First-principles data

LDA predicts that SiGe5Sb8 (Pm) has an energy of formation of 0.3 eV per atom.
MACE-MPA-0 (machine-learned potential) predicts that Pb2SnGe (P-4m2) has an energy of formation of 0.2 eV per atom.
PBE+D4 predicts that Mg5ZnO6 (Cmmm) has an energy of formation of -2.4 eV per atom.
PBE+U gives the strontium manganese tin oxide SrMn2Sn2O7 (Cmcm) an energy of formation of -2.2 eV per atom.
PBE predicts that Ge2BiSbTe5 (P1) (P1 order with 44% unlike pairs) (remark: doubtful: it includes the strain energy of another functional's geometry) has an energy of formation of -0.1 eV per atom.
r2SCAN gives the barium zirconium tantalum oxide Ba2ZrTaO6 (P4/mmm) an energy of formation of -3.4 eV per atom.
PBEsol gives the lithium strontium gallium telluride Li3SrGaTe4 (P-43m) an energy of formation of -0.7 eV per atom.
PBE+U gives K4CdNi3F12 (R-3m) an energy of formation of -2.7 eV per atom.
MACE-MPA-0 (machine-learned potential) predicts that Al4AsPTe3 (P-6m2) has an energy of formation of 0.1 eV per atom.
r2SCAN gives ordered Hf0.25Zr0.75N (R-3m) (remark: doubtful: it includes the strain energy of another functional's geometry) an energy of formation of -2.0 eV per atom.
PBEsol predicts that the mercury indium sulfide HgIn2S4 (P-42m) (remark: doubtful: it includes the strain energy of another functional's geometry) has an energy of formation of -0.5 eV per atom.
WC predicts that the hafnium vanadium oxide HfVO4 (Cmmm) (remark: doubtful: it includes the strain energy of another functional's geometry) has an energy of formation of -3.0 eV per atom.
PET-OMat-S (machine-learned potential) gives the potassium nickel iron arsenide KNiFeAs2 (I-4m2) an energy of formation of -0.4 eV per atom.
PBE+U gives the bismuth iron oxide BiFe7O12 (Cm) an energy of formation of -1.6 eV per atom.
PBE+D3(BJ) gives ordered In0.75Ga0.25Se (P3m1) an energy of formation of -0.5 eV per atom.
PBE gives V6OsGe (Pm-3) an energy of formation of -0.3 eV per atom.